Calculated properties

transition-state theory with Eckart tunneling on PBE0-D3(BJ)//ωB97X-D3(BJ) predicts that the gas-phase ligand exchange Ti(N(CH3)2)3Cp + BH3 → TiH(N(CH3)2)2Cp + BH2N(CH3)2 (remark: not checked against measurements; in ωB97M-V at 300 °C it's limited by collisions, so only an upper bound; overstated, as the saddle lies below the reactants) has a log10 k at 100 °C (high-pressure limit, k in cm³ molecule⁻¹ s⁻¹) of -9.2, a log10 k at 200 °C (high-pressure limit, k in cm³ molecule⁻¹ s⁻¹) of -9.2, a log10 k at 300 °C (high-pressure limit, k in cm³ molecule⁻¹ s⁻¹) of -9.1 and a log10 k at 400 °C (high-pressure limit, k in cm³ molecule⁻¹ s⁻¹) of -9.1.

transition-state theory with Eckart tunneling on PW6B95-D3(BJ)//ωB97X-D3(BJ) gives the gas-phase oxidative addition Pt(CH3)2(cod) + H2 → PtH2(CH3)2(cod) (cod: 1,5-cyclooctadiene) (remark: the same calculation in ωB97M-V missed its lab check on rates; may be far slower at low pressure) a log10 k at 100 °C (high-pressure limit, k in cm³ molecule⁻¹ s⁻¹) of -28.9, a log10 k at 200 °C (high-pressure limit, k in cm³ molecule⁻¹ s⁻¹) of -25.4, a log10 k at 300 °C (high-pressure limit, k in cm³ molecule⁻¹ s⁻¹) of -23.2 and a log10 k at 400 °C (high-pressure limit, k in cm³ molecule⁻¹ s⁻¹) of -21.5.